{"compound": "the gas-phase dissociative ionization e⁻ + SnF3(OH) → SnF2(OH) + F⁺ + 2 e⁻", "method": "PBE0-D3(BJ)//ωB97X-D3(BJ)", "remark": "not checked against measurements", "0 K thermochemical threshold energy [eV]": 21.88}